Computed values

Calculations on Mo2InC (P-6m2) with mBEEF yield a formation energy from the elements of 0.14 eV per atom. With PET-MAD-S 1.6 (machine-learned potential), we obtain for Cu3ZrS4 (I-42m, tetragonal) a formation energy from the elements of -0.82 eV per atom. With DFT-HSE06, we obtain for Pt4Mn (I4/m, tetragonal) (remark: not the ground state) a formation energy from the elements of -0.42 eV per atom. With SCAN+rVV10, we obtain for Pt2LaAs2 (I4/mmm, tetragonal) (remark: doubtful: it includes the strain energy of another functional's geometry) a formation energy from the elements of -1.10 eV per atom.